First-principles data

r²SCAN run on Ar located at the Σ5 (001) twist grain boundary of bcc Mo, Mo substitutional site, 1.6 Å off the boundary plane, 1 solute/0.99 nm² (remark: this method missed its lab check) finished: E_seg relative to a substitutional site in bulk Mo (negative if bound) = -1.91 eV